Computed values

According to r²SCAN+rVV10, K2SmPuTe4 (P2/m) has an electron effective mass along the b axis of 5.5 m_e and an effective electron mass at 2° to the a direction of 13 m_e. According to DFT-r2SCAN, InBa5Ge2 (No. 140) has a partial DOS of Ba 5d states at EF per eV and Ba atom of 0.27, a partial DOS of In 5s states at EF per eV and In atom of 0.007, a partial DOS of In 5p states at EF per eV and In atom of 0.95, a partial DOS of Ge 4s states at EF per eV and Ge atom of 0.006 and a partial DOS of Ge 4p states at EF per eV and Ge atom of 0.36. According to r²SCAN+rVV10 shifted to the HSE06 gap, Ag2PoI4 (No. 87) has an ordinary refractive index at 589 nm of 3.08 and a refractive index along the c axis at 589 nm of 2.30. According to DFT-r2SCAN, AuPtHf6 (No. 200) has an average partial charge on hafnium by Bader partitioning of 0.82 e, an average partial charge on platinum by Bader partitioning of -2.63 e and an average partial charge on gold by Bader partitioning of -2.32 e.